DFT results

Task: estimate the r²SCAN+rVV10 result for AuSbO4 (Cmmm).
Answer: calculated E_g 1.31 eV

Task: estimate the r²SCAN+U+rVV10 result for Tl4VCl7 (C2/m).
Answer: calculated E_g 1.14 eV

Q: What does hybrid DFT (HSE06) give for KPt3AlO8 (Cm)?
A: The calculated E_g is 2.99 eV.

Task: estimate the hybrid DFT (HSE06) result for MgV2O5 (Cmcm).
Answer: calculated E_g 3.83 eV

Q: What does hybrid DFT (HSE06) give for C7H15NO4 (P21)?
A: The calculated E_g is 7.22 eV.

Q: What does DFT (r2SCAN) give for TaRh2Au (P4/mmm)?
A: The calculated E_g is 0.00 eV.

Q: What does hybrid DFT (HSE06) give for Pb4MgTiNb2O12 (Pmm2)?
A: The calculated E_g is 3.65 eV.

Task: estimate the hybrid DFT (HSE06) result for CsKSiSe3 (C2/m).
Answer: calculated E_g 2.95 eV

Task: estimate the DFT (r2SCAN) result for ZrPd3 (Pm-3m).
Answer: calculated E_g 0.00 eV

Task: estimate the hybrid DFT (HSE06) result for U2NpO6 (P-3m1).
Answer: calculated E_g 1.74 eV

Q: What does hybrid DFT (HSE06) give for BiMnF5 (C2/c)?
A: The calculated E_g is 4.18 eV.

Task: estimate the hybrid DFT (HSE06) result for C24H18CuN2O8 (P-1).
Answer: calculated E_g 2.34 eV

Task: estimate the DFT (r2SCAN) result for Mg2In (Immm).
Answer: calculated E_g 0.00 eV
In the lab, Mg2In (P-62m) shows a band gap of 0 eV (a metal, no gap).

Q: What does hybrid DFT (HSE06) give for LiCr5S8 (Cm)?
A: The calculated E_g is 2.08 eV.

Q: What does GW (G₀W₀@r²SCAN) give for AgCd2AlSe4 (I-42m)?
A: The calculated E_g is 2.05 eV.

Q: What does hybrid DFT (HSE06) give for K3CaCe2O6 (C2/m)?
A: The calculated E_g is 0.51 eV.